Calculated properties

| Compound | Symmetry | Case | Theory | Remark | Result |
|---|---|---|---|---|---|
| capacitor at V = 0 (film: wurtzite Al0.86B0.14N (0001), both electrodes: TiN (111) with N termination) | - | 8 cation planes thick, ordered alloy with zigzag chains of the rarer cation, rock-salt TiN strained to fit the film, single domain, planes counted from the interface that the polarization points away from | r2SCAN+rVV10 | not checked against measurements; an electrode reconstructed; an interface reacted | out-of-plane polar cation-anion offset in cation plane 1 0.61 Å; out-of-plane polar cation-anion offset in cation plane 2 0.55 Å; out-of-plane polar cation-anion offset in cation plane 3 0.56 Å; out-of-plane polar cation-anion offset in cation plane 4 0.56 Å; out-of-plane polar cation-anion offset in cation plane 5 0.56 Å; out-of-plane polar cation-anion offset in cation plane 6 0.56 Å |
| polar Pca2₁ phase of ZrO2 doped with N on 3.12% of anion sites and compensated by vacancies on 1.56% of O sites | - | (111) film at +2% biaxial strain, Zr32O61N2 cell, lowest unconstrained path found for polarization reversal in 32 formula units | r2SCAN+rVV10 | not checked against measurements; its saddle is one of uniform reversal | switching barrier 17.4 meV per formula unit |
| uncoated W2N(001) in the tetragonal β-Mo2N structure type | - | ordered monolayer of the carboxylic acid C5H10O2 (R-COOH → RCOO* + ½ H2, R = butyl), 5.46 molecules per nm², 1 per cell | r2SCAN+rVV10 on rev-vdW-DF2 geometries | not checked against measurements; the uncoated surface has a lower, rebuilt form | reaction energy per molecule (from the uncoated surface and the gas, negative if favourable) -3.40 eV |
| near-interfacial V_Si center in an Al2O3-on-Si(001) stack | - | 1.8 Å into the Si from interface 2, the lower (001) face of Si against Al2O3, at a site bonded to 4 Si | DFT-HSE06 | one site in one model; the carrier is trapped on other atoms nearby | net spin moment (charge state -1) 1 μB; shortest distance across the vacancy, Si-Si (charge state -1) 2.27 Å; largest Hirshfeld spin of one atom, on Si (charge state -1) 0.57 μB |
| h-boron nitride | P6_3/mmc | carbon substituting for boron next to silicon substituting for boron, at the measured lattice, charge +1, C1 symmetry | DFT-r2SCAN | - | mean distance from C to 3 N neighbours (for the defect's C) 1.363 Å; net spin moment 1 μB |
| zinc-blende InP | F-43m | interstitial P, net spin 0 μB at charge +3 and 1 μB at charge +2 | DFT-r2SCAN | one charge is never the lowest (negative U); this method missed its lab check | transition level above valence band (+3/+2) 0.00 eV; transition level below conduction band (+3/+2) 1.03 eV |
| gaseous WCl5(NHMe) | - | name: pentachloro(methylamido)tungsten | G0W0@ωB97X-D3(BJ)//ωB97X-D3(BJ) | not checked against measurements | binding energy of occupied level 19 (counted from the highest, with levels of like energy grouped) 24.6 eV; binding energy of occupied level 20 (counted from the highest, with levels of like energy grouped) 25.0 eV; binding energy of occupied level 21 (counted from the highest, with levels of like energy grouped) 25.5 eV; binding energy of occupied level 22 (counted from the highest, with levels of like energy grouped) 28.4 eV |
| amorphous In-Zn oxide (In:Zn = 1:5) | - | O atom (bonded to 2 In and 1 Zn; to 2 In and 2 Zn without the defect; 2.43 Å from the defect) at an O vacancy holding two H (charge 0; as two H on metals; the missing O was bonded to 2 In and 2 Zn; nearest metals Zn at 1.9 Å, In at 2.2 Å, In at 2.5 Å, Zn at 2.7 Å and Zn at 3.6 Å) | LAK on r2SCAN geometries | such values missed their lab check; a learned potential made the glass | quadrupole coupling C_Q of ¹⁷O 4.22 MHz |
| aqueous cleavage of the Ti-O bond of Ti(OH)3-OSi(OH)3 (a cluster model of a silicate of Ti) by acid hydrolysis with H3O⁺ | - | 3 further explicit waters, etchant at 1 mol/L, hydrolysis | r2SCAN-D4/SMD//B3LYP-D4 | this method missed its lab check; includes the metal's uptake of water; the metal may hold too few waters; forms with a further bridge, which can be much lower, were left out | Gibbs energy of the reactant complex relative to the separated reactants (25 °C) 2.9 kJ/mol; Gibbs energy of the transition state relative to the separated reactants (Ti-O breaks, 25 °C) 31.6 kJ/mol; Gibbs energy of the product complex relative to the separated reactants (25 °C) 20.6 kJ/mol |
| substitutional Cl at the O site in low-density amorphous InGaZnO4 (ρ = 5.53 g/cm³) | - | mean over sites | DFT-HSE06 | a learned potential made the glass; not checked against measurements; a lower hop is often missed; one hop doesn't show how mobile it is; the sites that gave a value needn't be typical | lowest single-hop barrier (charge +1, Cl moves to another place) 0.96 eV |
| trisilicon tetranitride (Si3N4) | - | recoiling Si atom, β-Si3N4 structure, bonded to 4 N, 182-atom cell at 0 K, kicked along [-0.54 0.06 0.49 -1], 34° from pointing at a bonded neighbour, on a line that passes 0.3 Å from the Si atom 3.0 Å ahead, one trajectory after a recoil of 97.2 eV | r2SCAN molecular dynamics | - | distance of the struck atom from its site (at 36.7 fs) 3.76 Å; distance of the struck atom from its site (at 55.52 fs) 4.11 Å; distance of the struck atom from its site (at 82.2 fs) 3.72 Å; distance of the struck atom from its site (at 123.4 fs) 3.01 Å; distance of the struck atom from its site (at 184.29 fs) 3.09 Å; distance of the struck atom from its site (at 275.06 fs) 3.65 Å |
| reaction Ir(Me-amd)(CO)2* → Ir(Me-amd)(CO)* + CO* on Ir(111) precovered with 5.6 NH per nm² | - | 1.61 nm² cell, Me-amd: N,N'-dimethylacetamidinate | harmonic transition-state theory on RPBE//rev-vdW-DF2 | the layer has a lower arrangement that the search missed; the saddle has no imaginary mode on a rigid slab; the layer rearranges into a higher form than its reference, and a lower one may exist; the search may have missed a lower arrangement of the layer; may be too fast, as any rise to the separated fragments isn't counted; the reactant is unbound in this method, so this means little | log10 of the forward rate constant in s⁻¹ (200 °C) 7.5; log10 of the forward rate constant in s⁻¹ (300 °C) 8.4; log10 of the forward rate constant in s⁻¹ (400 °C) 9.1 |